crystal	space group	case	functional	remark	result
CO on the (110) surface of molybdenum precovered with 5.3 carbon atoms per nm²	-	slab area 1.12 × 10⁻¹⁴ cm² per cell	RPBE//rev-vdW-DF2	the same calculation in rev-vdW-DF2 missed its lab check on clean surfaces; the surface itself rearranges; the layer has a lower arrangement that the search missed	ΔE_ads (negative for stable adsorption) -1.67 eV; change in E_ads with respect to the pristine surface (positive = less strongly bound) -0.22 eV
gaseous SnMeF2	-	name: difluoro(methyl)tin	ωB97M-V//ωB97X-D3(BJ)	-	energy change on structural relaxation of the cation after vertical ionization -1.03 eV; E(anion, optimized) − E(anion, neutral geometry) -0.50 eV
the gas-phase reaction ZnMe(NHtBu) → ZnMe(NH2) + Me2C=CH2	-	-	r2SCAN-D4//PBE0-D3(BJ)	not checked against measurements	ΔH‡_298K for a single step 254.3 kJ mol⁻¹
AlCl* + H* → Al* + HCl* on the Ir(111) surface	-	-	optB88-vdW//rev-vdW-DF2	the same calculation in rev-vdW-DF2 missed its lab check; no saddle was found on the path; the top lies below the separated reactants or products	maximum energy along the proposed reaction path, relative to the separately adsorbed reactants 2.18 eV
monoclinic HfO2(001)/amorphous SiO2 stack	-	O atom (bonded to 1 Si at 1.63 Å and 2 Hf at 2.02 to 2.35 Å; 3.3 Å from the defect's centre; at the interface) at an O vacancy (charge -1; spin moment 1 μB; 0.2 Å into the monoclinic HfO2 from the interface) in a stack	PBEsol ΔSCF on HSE06 geometries	atoms' shifts narrowly missed their lab check; one small model of the interface	initial-state contribution to the O 1s core-level shift relative to the same atom without the defect -0.29 eV; screening part of the defect-induced O 1s core-level shift (same atom, with vs. without the defect) -0.01 eV
bixbyite indium oxide	Ia-3	manganese replacing indium, charge 0, spin 2, on the In site with 6 O at a mean 2.19 Å, about C2 symmetry, nucleus: Mn with 6 O at 1.93 to 2.30 Å, part of the defect and with the most spin	PBEsol on HSE06 geometries	transition-metal guests' couplings missed their lab check; the orbital term is left out, and may be large	⁵⁵Mn isotropic hyperfine coupling constant -61.0 MHz; ⁵⁵Mn anisotropic hyperfine coupling b (A∥ = a + 2b) 21.8 MHz
(101) face of alpha-cristobalite SiO2 carrying 4.9 hydroxyls per square nanometre as single silanols	-	surface O atom (bonded to H and Si, and to Mo of the adsorbate; donating an H bond to O; 0.3 Å below the adsorbate-free surface's top heavy atom) beside the adsorbed product of the step Mo(CO)6 → Mo(CO)5* + CO, adsorbed at an areal density of 0.61/nm²	HSE06 ΔSCF on r2SCAN+rVV10 geometries	its lab check passed, but had no case like this; the product may have lower forms	O 1s XPS peak position on a binding-energy scale zeroed at the adsorbate-free surface's vacuum level and calibrated with one measured line 538.84 eV; ΔE_B(O 1s) relative to the substrate line 0.88 eV
Si(001)-2x1:Cl	-	reaction SiH4(g) + Cl* → SiH3* + HCl(g) (exchange with a surface group; the two bonds swap partners) at a surface Si atom, slab model with a 2.36 nm² lateral cell	transition-state theory on r2SCAN+rVV10	not checked against measurements; other bonds change too	log10(rate/s⁻¹) per free site from the gas at 1 Torr, 400 °C -10.6; log10(rate/s⁻¹) per free site from the gas at 1 Torr, 600 °C -7.4; log10(rate/s⁻¹) per free site from the gas at 1 Torr, 800 °C -5.3; log10(rate/s⁻¹) per free site from the gas at 1 Torr, 1000 °C -3.9
Si-C hydrolysis step in acidic wet etching of low-k OSG (modeled by the Si(OH)3-CH3 cluster) with aqueous H3O⁺	-	dissociative route in 1 M etchant with 3 extra explicit solvent waters	DLPNO-CCSD(T)/CBS//B3LYP-D4 plus ωB97M-V/SMD solvation	this method missed its lab check; no saddle was found, so a constrained structure stands in for it; probably too high, as the hydronium must stay beside the bond	G_rel(TS2) at 25 °C (Si–O bond making, isolated reactants = 0) 149.3 kJ mol⁻¹
gas-phase ion-pair formation e⁻ + SiCpMe → SiMe⁺ + Cp⁻ + e⁻	-	-	CCSD(T)//ωB97X-D3(BJ)	not checked against measurements	thermodynamic threshold energy at 0 K 8.22 eV
wet-etch step in which aqueous H3O⁺ hydrolyzes the Si-C bond of a Si(OH)3-C(SiH3)3 cluster representing SiC or SiCO	-	3 additional explicit water molecules, 1 M etchant, associative mechanism	r2SCAN-D4/SMD//B3LYP-D4	this method missed its lab check; probably too high, as the hydronium must stay beside the bond	complexation free energy at 25 °C (reactant complex minus separated reactants) 24.4 kJ mol⁻¹; ΔG‡(TS1) vs. separated reactants (Si–O formation, 25 °C) 95.3 kJ mol⁻¹; Gibbs energy at 25 °C of the second activated complex (Si–C bond scission and 3 hydrogen transfers) taking the separated reactants as zero 161.5 kJ mol⁻¹; Gibbs free energy of the product complex relative to the separated reactants at 25 °C -38.0 kJ mol⁻¹
gaseous MoOF⁺	-	triplet, cation of: fluorooxomolybdenum	B2GP-PLYP-D3(BJ)//ωB97X-D3(BJ)	the singlet is spin-contaminated, so the true gap is probably about twice this	ΔE(triplet → singlet) excluding zero-point energy 0.27 eV